r2SCAN meta-GGA run on B diffusion in bulk fcc Cu (remark: this method missed its lab check) finished: migration barrier of the interstitial B = 0.96 eV